compound  system  theory  remark  result
hydroxylated (101) face of α-cristobalite SiO$_2$ with 4.9 OH nm⁻² present as single silanols  band of the Si-O stretch of O bonded to Hf and Si (mixed with the Hf-O stretch of O bonded to Hf and Si; one mode per cell) at the reacting site before the step Hf-O-H* + SiCl4 → Hf-O-SiCl3* + HCl (earlier: HfCl4 binds at O-H and loses Cl as HCl, then H2O replaces the grafted group's Cl with OH, releasing HCl (three times)), in-plane cell area of 1.6 nm²  DFT-PBEsol  not checked against measurements; rough, from few k-points  sum of the two in-plane components of the infrared intensity per cell 33 km/mol
product complex of the gas-phase ligand exchange Ru(CH3)Cp(CO)2 + AlH3 → RuHCp(CO)2 + AlH2(CH3)  singlet spin state  ωB97X-D3(BJ)  -  entropy relative to the separated reactants at 298 K and 1 bar -137.3 J/(mol K); length of the extra ruthenium-aluminum bond connecting the two reaction partners 2.94 Å; Mayer bond index of the additional Ru–Al bond joining the two reactants 0.21; sum of Hirshfeld atomic charges Σq over the fragment from reactant 1 0.17 e
amorphous mixed oxide of indium, gallium and zinc in the atomic proportions 2:1:2  Zn atom (bonded to 5 O at 1.95 to 2.46 Å), sample 4, generated by quenching, no defect introduced  HSE06 on r2SCAN geometries  such values missed their lab check; a learned potential made the glass  nuclear quadrupole coupling constant C_Q of ⁶⁷Zn -22.2 MHz
a free-standing (110) film of 6 cation layers cut from polar orthorhombic (Pca21) Hf0.5Zr0.5O2  polar axis c, Hf and Zr in alternate planes, bare  HSE06 on r2SCAN+rVV10 geometries  not checked against measurements; the k-mesh can miss a band edge  average bulk-based EA of the two surfaces 1.12 eV
L10 CdPd  -  DFT (r2SCAN)  not checked against measurements  electron-phonon coupling parameter 0.141; transport electron-phonon coupling constant λ$_{tr}$ along a 0.152; λ$_{tr}$ along the c axis 0.145; logarithmic average phonon frequency ω$_{log}$ 11.4 meV
(10$\bar{1}$0) 180° domain wall in wurtzite Al$_{0.917}$La$_{0.083}$N  zigzag inversion domain wall IDB*, one random distribution of the alloying elements, 216 sites in the model  r2SCAN+rVV10  not checked against measurements  DW energy 167 mJ/m²; mean ΔE$_{DW}$,mig (flat wall, single step) 562 mJ/m²
amorphous mixed oxide of indium, gallium and zinc in the atomic proportions 4:1:1  O atom (bonded to 2 In and 1 Ga; 3.63 Å from the defect) at an O vacancy holding two H (charge 0; as two H on metals; the missing O was bonded to 4 In; nearest metals In at 2.2 Å, In at 2.2 Å, In at 2.2 Å, In at 2.3 Å and In at 3.7 Å)  DFT (r2SCAN)  not checked against measurements; a learned potential made the glass; includes a lasting rearrangement of the glass; with the core hole its sign may differ  initial-state O 1s core-level binding energy shift relative to the O average in the defect-free film -0.27 eV; initial-state contribution to the O 1s binding energy shift, referenced to the same atom with no defect present -0.03 eV
amorphous Ga-Zn oxide (Ga:Zn = 1:5)  Zn atom (neighbours O at 1.90, 1.96 and 2.06 Å; nearest metal Zn at 2.65 Å; 1.83 Å from the defect) with the most spin in its sphere at an O vacancy (charge +1; the missing O was bonded to 4 Zn; nearest metals Zn at 1.8 Å, Zn at 1.9 Å, Zn at 2.0 Å, Zn at 2.4 Å and Zn at 3.1 Å)  DFT (r2SCAN)  a learned potential made the glass; this form is never the stable one in HSE06  site-projected s spin magnetisation (PAW sphere) 0.060 electrons; p-projected spin density integrated over the atomic PAW sphere 0.058 electrons; d contribution to the atomic spin moment inside the PAW sphere 0.010 electrons
otherwise H-covered 4H-SiC(000-1) with bilayer steps  band of the Si-H stretch of SiH3 bonded to Si (the higher in wavenumber of 2 such; one mode per cell) at the reacting site after the step SiH4(g) → SiH3* + H* (at an atom of a step's edge and the lower terrace's nearest (bare Si and bare C); with very narrow terraces), 2.6 nm² cell  DFT-PBEsol  the product may have lower forms  ⟨d⟩ of the stretching bonds 1.502 Å
chlorine at the [1$\bar{1}$0] tilt Σ3 (112) symmetric coincidence-site-lattice grain boundary in BCC Mo  one Mo atom replaced by solute per 0.73 nm² of GB, 1.4 Å from the boundary plane  DFT (r2SCAN)  this method missed its lab check  energy change on moving the solute from a substitutional site in bulk Mo to the segregation site -0.63 eV
HfI$_2$ on Si-terminated HfSi(210) (b < c < a setting)  -  RPBE//rev-vdW-DF2  the same calculation in rev-vdW-DF2 missed its lab check  ΔE$_f$ (vs. Hf(s), HI(g), H$_2$(g)) -3.31 eV
zinc blende Al0.75Sc0.25N with B on 2.08% of the cation sites  stress-free, one quasi-random Al35Sc12BN48 cell  r2SCAN+rVV10  -  mean q$_B$(Al) 2.48 e; mean q$_B$(Sc) 1.86 e; mean q$_B$(B) 2.16 e; mean q$_B$(N) -2.32 e